Simulation summary

Crystal & Symmetry & System & Method & Remark & Result \\
\hline
α-AlF$_{3}$(01-12) + 1 AlF$_{3}$ & - & ligand transfer F* + SiCl4 → Cl* + SiFCl3, which hands Cl to the added Al atom (originally bonded to 5 F), 1.92 nm² cell & ωB97M-V//r2SCAN+rVV10 & not checked against measurements; the product has a lower form & energy of reaction between the separated reactants and the separated products 0.68 eV; desorption energy of the volatile product 1.13 eV \\
monoclinic ZrO$_{2}$ & P2$_{1}$/c, no. 14 & O vacancy, charge -1, spin 1/2, on the O site with 4 Zr at a mean 2.21 Å, about C1 symmetry, nucleus: Zr with 6 O at 2.11 to 2.22 Å, 3.31 Å from the atom with the most spin & HSE & not checked against measurements & C$_{Q}$(⁹¹Zr) -39.3 MHz; electric field gradient asymmetry parameter 0.50 \\
AlN:Sc (8.33 cat%), layered hexagonal structure with the layers fixed flat & - & clamped to the wurtzite phase's (0001) plane at +1% biaxial strain, one quasi-random Al44Sc4N48 cell & r2SCAN+rVV10 & not checked against measurements & energy difference from the wurtzite film, E − E$_{film}$(wurtzite) 304.0 meV per formula unit \\
underdense amorphous InGaZnO$_{4}$ of density 4.75 g/cm³ & - & O atom (bonded to 1 In and 3 Zn; 3.56 Å from the defect) at an O vacancy (charge +2; the missing O was bonded to 1 In, 1 Ga and 1 Zn; nearest metals Zn at 2.3 Å, In at 3.3 Å, Ga at 3.3 Å and In at 3.6 Å) & r²SCAN & not checked against measurements; a learned potential made the glass; without the cell's charged background, about 0.2 eV higher per unit of positive charge; with the core hole its sign may differ & O 1s binding energy shift without final-state effects, relative to the O average in the defect-free film 0.88 eV; defect-induced initial-state shift in the O 1s binding energy of the same atom 0.12 eV \\